Relaxed structures from a DFT study of these cases:
- an O vacancy with added N near the interface of HfO2 on GaN(0001)
- an O vacancy near the interface of HfO2 on GaN(0001)

They can include metastable forms and reference structures, such as a clean host or a free molecule. Learned potentials proposed many of the starting structures, and made any amorphous part.

A periodic cell (Ga75H4Hf36N76O72, net moment 1 μB), relaxed in HSE06:
263
Lattice="11.4785 0 0 -0.4415 11.47 0 0.3635 -0.1144 23.3649" pbc="T T T"
N 6.699 0.439 0.094
N 8.956 2.622 0.142
N 5.759 3.414 0.103
N 2.558 4.032 0.088
N 10.237 7.877 0.089
N 0.981 10.266 0.108
N 0.564 1.659 0.238
N 10.967 4.734 0.186
N 4.831 6.433 0.186
N 1.801 7.045 0.232
N 6.965 8.655 0.215
N 4.119 9.365 0.203
N 7.985 5.657 0.291
N 9.32 10.953 0.308
N 3.653 1.014 0.391
Ga 4.362 4.605 0.731
Ga 0.517 8.452 0.726
Ga 8.797 9.096 0.68
Ga 8.468 0.865 0.8
Ga 7.53 3.809 0.796
Ga 9.813 6.119 0.831
Ga 5.808 10.094 0.837
Ga 2.777 10.632 0.78
Ga 5.379 1.663 0.877
Ga 2.236 2.244 0.916
Ga 10.729 2.94 0.882
Ga 1.23 5.263 0.85
Ga 6.607 6.884 0.956
Ga 3.523 7.654 0.952
Ga -0.343 11.44 0.955
N 4.417 4.611 2.735
N 0.482 8.429 2.719
N 8.856 9.172 2.701
N 8.444 0.792 2.759
N 5.359 1.577 2.811
N 2.253 2.301 2.849
N 10.652 3.04 2.836
N 7.55 3.849 2.767
N 1.332 5.345 2.797
N 9.752 6.135 2.787
N 5.792 10.011 2.794
N 2.702 10.704 2.767
N 6.639 6.891 2.859
N 3.547 7.666 2.862
N -0.397 11.449 2.865
Ga 6.686 0.306 3.427
Ga 3.59 1.017 3.41
Ga 8.871 2.568 3.418
Ga 5.771 3.372 3.399
Ga 2.677 4.096 3.425
Ga 11.053 4.839 3.434
Ga 7.995 5.623 3.43
Ga 4.864 6.371 3.436
Ga 1.762 7.141 3.412
Ga 10.189 7.933 3.376
Ga 7.107 8.705 3.397
Ga 4.03 9.463 3.421
Ga 0.95 10.178 3.422
Ga 9.29 10.943 3.398
Ga 0.485 1.776 3.464
N 10.184 7.931 5.346
N 6.672 0.285 5.371
N 3.576 1.03 5.362
N 0.469 1.796 5.404
N 8.862 2.57 5.379
N 5.776 3.354 5.354
N 2.677 4.105 5.377
N 11.058 4.861 5.391
N 7.983 5.636 5.38
N 4.881 6.397 5.381
N 1.779 7.153 5.371
N 7.104 8.696 5.358
N 4.018 9.452 5.371
N 0.925 10.199 5.375
N 9.296 10.968 5.357
Ga 11.506 0.001 5.991
Ga 8.435 0.78 6.005
Ga 5.343 1.559 5.971
Ga 2.245 2.307 5.979
Ga 10.625 3.078 6.021
Ga 7.542 3.853 5.997
Ga 4.446 4.615 5.988
Ga 1.346 5.373 6.009
Ga 9.746 6.156 6.006
Ga 6.652 6.919 5.995
Ga 3.549 7.673 5.991
Ga 0.46 8.424 6.011
Ga 8.864 9.194 6.012
Ga 5.782 9.967 5.993
Ga 2.689 10.717 5.995
N 11.503 0.015 7.942
N 5.344 1.558 7.917
N 2.239 2.311 7.922
N 4.45 4.622 7.927
N 5.772 9.972 7.94
N 2.679 10.72 7.94
N 8.434 0.779 7.958
N 10.624 3.087 7.989
N 7.545 3.864 7.952
N 1.345 5.375 7.972
N 9.739 6.163 7.965
N 6.646 6.933 7.955
N 3.543 7.678 7.951
N 0.453 8.426 7.966
N 8.865 9.205 7.97
Ga 3.576 1.042 8.525
Ga 5.769 3.342 8.537
Ga 2.692 4.089 8.529
Ga 6.658 0.28 8.566
Ga 0.483 1.788 8.568
Ga 8.845 2.563 8.577
Ga 11.046 4.889 8.601
Ga 7.972 5.662 8.579
Ga 4.875 6.408 8.562
Ga 1.782 7.167 8.592
Ga 10.17 7.936 8.646
Ga 7.097 8.722 8.61
Ga 4.015 9.459 8.576
Ga 0.907 10.216 8.565
Ga 9.315 10.979 8.625
N 6.661 0.295 10.511
N 3.584 1.046 10.452
N 0.5 1.79 10.53
N 8.821 2.566 10.547
N 5.766 3.351 10.474
N 2.719 4.07 10.471
N 7.951 5.684 10.535
N 4.853 6.411 10.514
N 4.013 9.469 10.531
N 0.906 10.216 10.504
N 11.04 4.905 10.586
N 1.764 7.152 10.569
N 10.166 7.945 10.608
N 7.086 8.757 10.558
N 9.33 10.998 10.586
Ga 5.337 1.571 11.112
Ga 2.283 2.293 11.077
Ga 10.63 3.091 11.064
Ga 7.502 3.895 11.056
Ga 4.467 4.618 11.104
Ga 1.387 5.312 11.059
Ga 6.621 6.98 11.113
Ga 3.541 7.696 11.141
Ga 2.672 10.747 11.075
Ga 11.541 0 11.233
Ga 8.409 0.748 11.153
Ga 0.451 8.476 11.168
Ga 5.755 10.031 11.214
Ga 9.686 6.185 11.29
Ga 8.846 9.225 11.322
O 5.244 1.521 12.911
N 10.531 2.731 12.908
O 7.443 3.94 12.949
O 1.798 5.15 12.887
O 6.325 7.061 12.941
H 8.814 9.312 12.876
O 2.538 10.951 12.882
O 2.367 2.347 12.995
O 4.603 4.507 12.996
O 3.412 7.82 13.002
O 0.297 -0.024 13.095
O 8.304 0.712 13.087
O 9.437 6.253 13.102
O 0.676 8.547 13.057
O 5.663 10.147 13.085
Hf 8.632 2.625 13.853
Hf 1.593 6.947 13.879
Hf 3.985 0.747 14.148
Hf 0.551 1.696 14.081
Hf 3.027 3.961 14.11
Hf 6.241 5.315 14.144
Hf 5.155 8.362 14.083
Hf 1.416 10.032 14.449
Hf 7.083 11.124 14.683
O 4.814 6.491 14.873
O 6.95 9.068 14.879
O 9.488 3.971 15.018
O 0.052 6.061 14.958
Hf 9.482 6.093 15.03
O 1.964 0.628 15.128
O 3.334 10.377 15.13
O 1.38 3.21 15.288
O 2.55 5.598 15.316
O 10.526 1.574 15.429
O 3.937 2.48 15.413
O 1.983 8.128 15.398
O 5.705 0.464 15.471
O 7.492 6.275 15.483
O 7.903 1.715 15.563
O 6.246 3.96 15.615
O 0.007 9.912 15.893
O 8.685 10.641 15.88
O 9.662 7.837 16.239
O 4.64 8.574 16.153
Hf 0.861 4.87 16.434
Hf 3.639 6.947 16.544
Hf 7.855 8.76 16.629
Hf 10.844 -0.013 16.714
Hf 5.984 2.244 16.683
Hf 9.322 2.896 16.878
Hf 4.396 10.521 16.892
Hf 2.56 2.128 17.071
O 9.202 5.104 17.091
O 6.423 10.212 17.115
O 4.96 5.564 17.202
Hf 11.373 8.393 17.412
O 0.857 1.188 17.544
O 2.452 4.237 17.461
Hf 7.058 5.314 17.51
O 11.195 3.66 17.583
O 3.508 0.439 17.714
O 7.498 3.185 17.686
O 0.289 6.336 17.675
O 7.067 7.378 17.903
O 1.733 8.831 17.968
O 9.863 1.283 18.064
O 4.451 2.775 18.083
O 5.963 0.718 18.241
O 10.607 10.097 18.273
O 3.272 6.744 18.599
O 8.208 9.5 18.723
Hf 3.946 4.781 18.776
O 4.463 9.671 18.75
Hf 10.234 5.438 18.867
Hf 11.515 2.169 19.198
O 5.955 4.765 19.231
O 10.212 7.554 19.187
Hf 6.399 10.49 19.186
O 2.144 2.531 19.334
O 8.281 5.661 19.255
Hf 2.857 8.702 19.545
Hf 4.311 1.098 19.622
O 10.03 3.555 19.688
Hf 7.924 7.579 19.793
Hf 9.634 10.413 20.007
O 2.445 10.525 20.337
O 8.341 0.114 20.432
O 11.41 0.512 20.366
O 6.416 8.871 20.46
O 5.715 -0.001 20.701
O 5.553 2.44 20.68
O 1.598 5.016 20.672
O 1.406 7.674 20.817
O 4.053 4.696 20.944
O 4.011 7.7 21.04
Hf 6.21 4.382 21.125
O 10.213 5.765 21.102
O 9.053 8.716 21.11
O 11.261 9.732 21.13
O 2.984 1.353 21.34
O 0.236 2.845 21.286
O 7.943 3.295 21.315
O 6.843 6.444 21.299
Hf 10.873 7.73 21.286
Hf 2.171 3.247 21.409
Hf 7.076 1.29 21.488
Hf 1.1 11.235 21.53
Hf 2.697 6.332 21.626
Hf 10.004 3.83 21.714
Hf 5.721 8 22.088
H 3.947 0.991 22.737
H 8.234 5.766 22.665
H 9.77 10.896 22.664

A periodic cell (Ga75H4Hf36N76O72, charge -1), relaxed in HSE06:
263
Lattice="11.4785 0 0 -0.4415 11.47 0 0.3635 -0.1144 23.3649" pbc="T T T"
N 6.71 0.438 0.086
N 5.773 3.419 0.112
N 2.558 4.034 0.093
N 10.233 7.878 0.086
N 0.978 10.264 0.102
N 0.57 1.662 0.241
N 8.98 2.624 0.165
N 10.99 4.735 0.199
N 4.837 6.448 0.218
N 1.809 7.042 0.236
N 6.966 8.658 0.231
N 4.123 9.372 0.216
N 7.994 5.657 0.303
N 9.326 10.953 0.298
N 3.662 1.016 0.395
Ga 4.377 4.612 0.717
Ga 0.517 8.445 0.716
Ga 8.8 9.097 0.675
Ga 8.477 0.867 0.796
Ga 7.543 3.807 0.798
Ga 9.823 6.119 0.827
Ga 5.813 10.102 0.844
Ga 2.776 10.634 0.777
Ga 5.393 1.667 0.867
Ga 2.241 2.244 0.92
Ga 10.745 2.945 0.899
Ga 1.242 5.267 0.868
Ga -0.342 11.441 0.948
Ga 6.613 6.883 0.966
Ga 3.527 7.66 0.963
N 4.425 4.612 2.734
N 0.486 8.429 2.716
N 8.861 9.172 2.702
N 8.451 0.791 2.758
N 5.369 1.577 2.807
N 10.662 3.041 2.848
N 7.56 3.848 2.772
N 1.342 5.347 2.809
N 9.761 6.134 2.788
N 5.798 10.013 2.801
N 2.706 10.705 2.766
N 2.261 2.303 2.852
N 6.648 6.891 2.869
N 3.551 7.669 2.874
N -0.392 11.449 2.861
Ga 6.694 0.308 3.43
Ga 3.6 1.017 3.408
Ga 8.879 2.566 3.42
Ga 5.778 3.373 3.397
Ga 2.69 4.097 3.428
Ga 11.061 4.841 3.441
Ga 8.003 5.623 3.435
Ga 4.87 6.37 3.438
Ga 1.767 7.145 3.418
Ga 10.194 7.933 3.376
Ga 7.114 8.706 3.403
Ga 4.036 9.467 3.424
Ga 0.954 10.178 3.42
Ga 9.296 10.942 3.397
Ga 0.494 1.774 3.467
N 10.189 7.929 5.348
N 6.681 0.284 5.373
N 3.586 1.03 5.361
N 0.479 1.794 5.404
N 8.87 2.567 5.379
N 5.783 3.354 5.354
N 2.686 4.107 5.378
N 11.065 4.861 5.394
N 7.99 5.635 5.384
N 4.889 6.396 5.384
N 1.785 7.153 5.375
N 7.11 8.695 5.364
N 4.026 9.452 5.374
N 0.932 10.198 5.373
N 9.303 10.967 5.355
Ga 11.511 0 5.99
Ga 8.443 0.779 6.012
Ga 5.354 1.56 5.974
Ga 2.255 2.308 5.977
Ga 10.632 3.076 6.025
Ga 7.551 3.85 6.001
Ga 4.456 4.614 5.996
Ga 1.352 5.372 6.013
Ga 9.752 6.153 6.012
Ga 6.659 6.917 6.004
Ga 3.557 7.672 5.993
Ga 0.465 8.424 6.013
Ga 8.87 9.195 6.018
Ga 5.789 9.967 6
Ga 2.697 10.718 5.995
N 11.507 0.014 7.935
N 5.359 1.557 7.916
N 2.251 2.314 7.914
N 7.554 3.858 7.949
N 4.461 4.621 7.934
N 3.55 7.675 7.949
N 5.778 9.968 7.947
N 2.69 10.72 7.939
N 8.443 0.773 7.961
N 10.632 3.083 7.984
N 1.35 5.374 7.971
N 9.744 6.156 7.966
N 6.651 6.928 7.964
N 0.458 8.425 7.965
N 8.87 9.206 7.974
Ga 3.588 1.048 8.52
Ga 5.783 3.34 8.549
Ga 2.7 4.091 8.534
Ga 6.669 0.276 8.579
Ga 0.494 1.787 8.567
Ga 8.855 2.559 8.59
Ga 11.05 4.88 8.615
Ga 7.977 5.651 8.59
Ga 4.877 6.408 8.577
Ga 1.79 7.164 8.592
Ga 10.171 7.929 8.643
Ga 7.103 8.718 8.621
Ga 4.02 9.452 8.583
Ga 0.911 10.22 8.559
Ga 9.325 10.98 8.639
N 3.601 1.057 10.439
N 6.669 0.284 10.52
N 0.526 1.783 10.506
N 8.828 2.552 10.542
N 5.78 3.35 10.483
N 2.726 4.081 10.471
N 7.954 5.666 10.541
N 4.848 6.417 10.531
N 4.013 9.456 10.537
N 0.913 10.224 10.49
N 11.043 4.893 10.587
N 1.77 7.153 10.561
N 10.165 7.934 10.598
N 7.091 8.749 10.567
N 9.344 10.996 10.601
Ga 2.684 10.759 11.046
Ga 5.35 1.569 11.123
Ga 2.294 2.301 11.072
Ga 10.643 3.059 11.114
Ga 7.522 3.871 11.094
Ga 4.478 4.613 11.112
Ga 1.382 5.314 11.065
Ga 6.63 6.966 11.118
Ga 0.45 8.478 11.129
Ga 11.557 0.017 11.244
Ga 8.418 0.745 11.18
Ga 3.528 7.694 11.181
Ga 5.755 10.021 11.227
Ga 9.692 6.168 11.296
Ga 8.856 9.217 11.329
O 2.574 10.994 12.842
O 5.249 1.512 12.914
N 10.604 2.752 12.916
O 1.815 5.217 12.89
O 6.328 7.014 12.941
H 8.831 9.294 12.881
O 2.382 2.412 12.979
O 7.509 3.88 12.977
O 4.63 4.487 12.999
O 0.653 8.572 13.003
O 0.384 -0.033 13.102
O 8.269 0.676 13.105
O 9.396 6.285 13.099
O 3.367 7.823 13.066
O 5.631 10.1 13.089
Hf 8.84 2.583 13.832
Hf 1.516 6.987 13.903
Hf 0.509 1.795 14.026
Hf 3.021 4.008 14.107
Hf 6.293 5.252 14.146
Hf 5.176 8.302 14.088
Hf 3.979 0.761 14.16
Hf 1.338 10.153 14.333
Hf 7.037 11.141 14.698
O 0.005 5.996 14.914
O 4.833 6.414 14.878
O 6.927 9.065 14.89
Hf 9.44 6.099 15.026
O 2.012 0.725 15.094
O 9.34 4.018 15.115
O 3.244 10.368 15.123
O 1.386 3.254 15.28
O 2.503 5.679 15.327
O 10.452 1.622 15.373
O 3.977 2.534 15.404
O 5.655 0.435 15.484
O 7.463 6.322 15.489
O 1.588 8.194 15.487
O 7.867 1.711 15.608
O 6.272 4.005 15.699
O -0.077 10.094 15.751
O 8.624 10.653 15.902
O 4.539 8.531 16.106
O 9.669 7.866 16.181
Hf 0.821 4.892 16.448
Hf 3.684 6.839 16.573
Hf 7.857 8.741 16.628
Hf 10.756 0.047 16.7
Hf 5.981 2.236 16.671
Hf 9.239 2.939 16.907
Hf 4.326 10.474 16.874
Hf 2.558 2.128 17.013
Hf 0.066 8.477 17.088
O 6.355 10.148 17.111
O 9.13 5.153 17.157
O 4.897 5.486 17.235
O 0.823 1.239 17.487
O 2.419 4.24 17.457
Hf 6.996 5.293 17.537
O 11.148 3.695 17.579
O 0.234 6.409 17.631
O 3.494 0.439 17.685
O 7.449 3.183 17.765
O 7.069 7.351 17.923
O 1.747 8.932 17.995
O 9.844 1.309 18.081
O 4.444 2.784 18.088
O 5.953 0.711 18.227
O 10.613 10.053 18.157
O 3.265 6.75 18.62
O 8.191 9.491 18.696
O 4.436 9.644 18.748
Hf 3.822 4.751 18.887
Hf 10.187 5.455 18.879
Hf 11.533 2.183 19.173
O 5.865 4.822 19.248
Hf 6.372 10.468 19.166
O 2.213 2.457 19.312
O 10.071 7.487 19.294
O 8.222 5.593 19.359
Hf 4.318 1.141 19.568
Hf 2.843 8.684 19.559
O 10.042 3.544 19.695
Hf 7.923 7.563 19.804
Hf 9.659 10.388 19.924
O 11.41 0.522 20.335
O 8.347 0.092 20.392
O 1.878 4.939 20.402
O 2.457 10.486 20.388
O 6.401 8.863 20.462
O 5.594 2.444 20.644
O 5.706 -0.002 20.679
O 1.386 7.578 20.823
O 11.298 9.713 21.046
Hf 6.277 4.385 21.09
O 4.149 4.669 21.073
O 10.293 5.716 21.146
O 4.002 7.679 21.084
O 9.039 8.78 21.127
O 3.002 1.341 21.346
O 0.305 2.894 21.261
O 7.98 3.248 21.328
Hf 10.845 7.728 21.262
Hf 2.241 3.213 21.41
O 6.86 6.458 21.355
Hf 7.087 1.257 21.451
Hf 1.095 11.222 21.514
Hf 2.725 6.303 21.633
Hf 10.029 3.803 21.714
Hf 5.735 8.007 22.104
H 3.955 0.984 22.741
H 8.237 5.767 22.678
H 9.752 10.883 22.652

A periodic cell (Ga75H4Hf36N76O72, charge -1), relaxed in HSE06:
263
Lattice="11.4785 0 0 -0.4415 11.47 0 0.3635 -0.1144 23.3649" pbc="T T T"
N 6.726 0.439 0.083
N 8.941 2.627 0.107
N 5.766 3.417 0.102
N 4.89 6.417 0.147
N 10.264 7.888 0.091
N 1.004 10.28 0.111
N 0.593 1.641 0.186
N 2.575 4.008 0.172
N 10.97 4.743 0.193
N 1.855 7.059 0.176
N 7.012 8.652 0.209
N 4.172 9.368 0.218
N 3.665 1.01 0.343
N 8.009 5.656 0.277
N 9.342 10.954 0.32
Ga 4.369 4.604 0.747
Ga 0.562 8.453 0.7
Ga 8.836 9.096 0.71
Ga 8.489 0.867 0.79
Ga 10.726 2.938 0.832
Ga 7.538 3.811 0.792
Ga 1.259 5.296 0.82
Ga 9.834 6.135 0.834
Ga 5.848 10.093 0.841
Ga 2.806 10.623 0.758
Ga 5.393 1.655 0.856
Ga 2.261 2.233 0.925
Ga 3.562 7.641 0.914
Ga 6.637 6.881 0.955
Ga -0.321 11.424 0.969
N 4.449 4.6 2.742
N 0.518 8.416 2.709
N 8.89 9.157 2.717
N 8.473 0.78 2.753
N 5.383 1.56 2.793
N 10.681 3.02 2.801
N 7.577 3.836 2.763
N 1.358 5.343 2.783
N 9.777 6.126 2.789
N 3.584 7.646 2.837
N 5.833 9.995 2.796
N 2.738 10.69 2.754
N 2.278 2.276 2.852
N 6.67 6.878 2.856
N -0.367 11.439 2.87
Ga 6.716 0.292 3.424
Ga 3.619 0.996 3.413
Ga 8.905 2.554 3.411
Ga 5.798 3.353 3.398
Ga 2.699 4.084 3.412
Ga 11.085 4.822 3.415
Ga 8.023 5.609 3.435
Ga 4.894 6.359 3.441
Ga 1.8 7.13 3.407
Ga 10.23 7.918 3.384
Ga 7.141 8.688 3.411
Ga 4.064 9.442 3.409
Ga 0.987 10.162 3.418
Ga 9.319 10.931 3.404
Ga 0.509 1.766 3.467
N 6.708 0.254 5.365
N 3.611 1.003 5.36
N 0.504 1.774 5.402
N 8.903 2.541 5.371
N 5.809 3.323 5.351
N 2.711 4.081 5.368
N 11.095 4.834 5.376
N 8.016 5.609 5.382
N 4.917 6.371 5.383
N 1.818 7.13 5.369
N 10.221 7.904 5.354
N 7.139 8.665 5.367
N 4.054 9.422 5.365
N 0.96 10.175 5.374
N 9.332 10.94 5.358
Ga 11.541 -0.02 5.996
Ga 8.47 0.751 6.01
Ga 5.38 1.524 5.972
Ga 2.282 2.283 5.981
Ga 10.664 3.056 6.03
Ga 7.58 3.819 5.995
Ga 4.48 4.587 5.994
Ga 1.38 5.347 6.01
Ga 9.785 6.122 6.011
Ga 6.685 6.888 6.012
Ga 3.587 7.644 6.003
Ga 0.499 8.398 6.018
Ga 8.898 9.167 6.025
Ga 5.816 9.936 6.003
Ga 2.728 10.689 5.998
N 11.539 -0.009 7.943
N 5.391 1.502 7.908
N 2.286 2.279 7.92
N 7.59 3.81 7.939
N 4.493 4.583 7.933
N 5.809 9.921 7.95
N 2.721 10.684 7.941
N 8.473 0.731 7.957
N 10.675 3.056 7.99
N 1.386 5.343 7.97
N 9.779 6.115 7.967
N 6.68 6.886 7.969
N 3.584 7.636 7.962
N 0.491 8.393 7.973
N 8.896 9.168 7.981
Ga 3.623 1.011 8.533
Ga 5.813 3.285 8.529
Ga 2.731 4.056 8.546
Ga 6.701 0.225 8.587
Ga 0.534 1.761 8.593
Ga 8.9 2.513 8.579
Ga 11.096 4.853 8.635
Ga 8.008 5.605 8.582
Ga 4.911 6.365 8.598
Ga 1.823 7.128 8.608
Ga 10.2 7.891 8.646
Ga 7.13 8.67 8.641
Ga 4.05 9.418 8.597
Ga 0.942 10.193 8.563
Ga 9.358 10.941 8.643
N 5.815 3.262 10.447
N 6.709 0.202 10.528
N 3.647 1.012 10.451
N 0.573 1.764 10.543
N 8.889 2.486 10.525
N 2.767 4.041 10.479
N 7.983 5.593 10.525
N 4.035 9.418 10.548
N 0.937 10.201 10.492
N 11.107 4.872 10.616
N 4.885 6.359 10.561
N 1.803 7.121 10.585
N 10.191 7.888 10.601
N 7.118 8.677 10.592
N 9.381 10.944 10.606
Ga 7.556 3.784 11.04
Ga 5.402 1.497 11.143
Ga 2.366 2.268 11.125
Ga 10.677 3.039 11.13
Ga 4.529 4.53 11.119
Ga 1.461 5.277 11.126
Ga 0.474 8.453 11.118
Ga 2.709 10.722 11.069
Ga 8.449 0.687 11.178
Ga 6.675 6.89 11.155
Ga 3.568 7.658 11.193
Ga 11.586 -0.005 11.254
Ga 9.711 6.116 11.29
Ga 8.884 9.166 11.338
Ga 5.776 9.944 11.278
O 5.37 1.273 12.938
O 7.493 3.679 12.895
O 4.808 4.221 12.941
O 2.066 5.27 12.934
H 8.86 9.258 12.894
O 2.513 11.007 12.852
O 2.517 2.369 13.011
N 10.619 2.863 12.958
O 6.41 6.861 12.996
O 0.644 8.619 12.988
O 0.36 0.046 13.127
O 8.293 0.616 13.106
O 9.254 6.261 13.06
O 3.4 7.844 13.078
O 5.648 9.903 13.13
Hf 0.649 1.941 13.939
Hf 8.868 2.502 13.852
Hf 1.529 7.033 13.893
Hf 3.938 0.798 14.139
Hf 6.455 5.064 14.108
Hf 5.143 8.008 14.188
Hf 3.339 4.325 14.319
Hf 1.237 10.199 14.333
O 4.711 6.004 14.626
Hf 6.918 11.08 14.646
O 11.426 5.978 14.677
Hf 9.411 6.177 14.996
O 6.812 9.001 14.981
O 8.838 4.118 15.057
O 3.112 10.41 15.139
O 1.933 0.805 15.173
O 1.495 3.382 15.169
O 10.455 1.823 15.4
O 4.028 2.505 15.415
O 2.407 5.891 15.413
O 5.586 0.355 15.541
O 1.433 8.273 15.472
O 7.769 1.695 15.587
O 7.41 6.337 15.599
O 6.018 4.08 15.812
O -0.132 10.173 15.809
O 8.56 10.694 15.895
O 4.284 8.325 16.128
O 9.694 7.925 16.229
Hf 0.68 4.898 16.292
Hf 10.719 0.179 16.69
Hf 6.04 2.191 16.696
Hf 7.821 8.792 16.661
O 9.957 5.25 16.811
Hf 4.205 10.338 16.834
Hf 2.545 2.127 16.909
Hf 9.313 3.095 16.875
Hf 2.975 7.054 17.023
O 6.248 10.133 17.141
Hf 0.014 8.563 17.153
O 2.427 4.241 17.281
Hf 6.622 5.439 17.437
O 4.592 5.797 17.351
O 0.744 6.545 17.466
O 0.867 1.249 17.591
O 7.511 3.431 17.619
O 11.303 3.623 17.618
O 3.544 0.432 17.691
O 6.864 7.485 17.941
O 2.076 8.841 17.871
O 9.799 1.428 18.048
O 4.333 2.712 18.146
O 10.667 10.183 18.187
O 6.134 0.89 18.359
O 8.227 9.529 18.663
Hf 3.726 4.606 18.832
Hf 10.345 5.596 18.8
O 8.385 5.785 18.786
O 4.437 9.841 18.854
O 3.002 6.621 19.117
O 10.512 7.611 19.099
Hf 11.523 2.316 19.214
Hf 6.415 10.526 19.154
O 5.795 4.766 19.253
O 1.971 3.105 19.465
Hf 4.363 1.018 19.61
O 10.056 3.752 19.667
Hf 7.911 7.554 19.741
Hf 2.869 8.887 19.716
Hf 9.685 10.461 19.932
O 11.456 0.557 20.281
O 8.394 0.141 20.417
O 2.412 10.697 20.367
O 6.473 8.9 20.452
O 5.763 -0.002 20.746
O 5.541 2.433 20.729
O 1.4 7.925 20.881
O 3.845 4.675 20.989
O 9.082 8.719 20.972
O 1.228 5.203 21.1
O 9.963 5.934 21.053
O 4.035 7.925 21.114
O 2.892 1.508 21.221
Hf 6.112 4.35 21.152
O 6.854 6.427 21.181
O 11.189 9.85 21.224
O 11.562 2.819 21.34
O 7.911 3.388 21.28
Hf 10.879 7.793 21.27
Hf 7.124 1.304 21.478
Hf 2.019 3.358 21.529
Hf 2.668 6.429 21.473
Hf 1.469 -0.07 21.578
Hf 9.952 3.963 21.689
Hf 5.786 8.018 22.072
H 3.97 1.012 22.693
H 8.256 5.779 22.653
H 9.803 10.845 22.675
